DFT results

RPBE run on Cu diffusion along the coincidence interface of Rh(111) with Si-terminated 3C-SiC(111), matched at 4:3 surface cells, rotated by 30°, SiC strained by 0.7% and 0.7% (remark: the same calculation in r2SCAN missed its lab check; an idealized interface; may depend on the cell's width) finished: excess energy of interstitial or interstitialcy Cu over the most favorable Cu state there = 3.10 eV